1. CoMn3Nb2 (R-3m): DFT (LDA) (remark: doubtful: it includes the strain energy of another functional's geometry) formation energy from the elements -0.2 eV atom⁻¹
2. V2Ru3 (I4/mmm): RPA@r²SCAN formation energy from the elements -0.2 eV atom⁻¹
3. CdSc2O4 (P-42m): DFT-PBEsol formation energy from the elements -2.6 eV atom⁻¹
4. Li2AgSc (Fm-3m): RPA@r²SCAN (remark: doubtful: it includes the strain energy of another functional's geometry) formation energy from the elements 0.1 eV atom⁻¹
5. ZnBa2SO6 (R-3m): DFT-r2SCAN formation energy from the elements -2.1 eV atom⁻¹
6. Pb2SO (Pmma): WC formation energy from the elements -0.7 eV atom⁻¹
7. Sr2MgGeN (P21/m): rev-vdW-DF2 (remark: doubtful: it includes the strain energy of another functional's geometry) formation energy from the elements -0.6 eV atom⁻¹
8. SnNiTh2N2As2 (P-4m2): DFT-PBEsol formation energy from the elements -1.0 eV atom⁻¹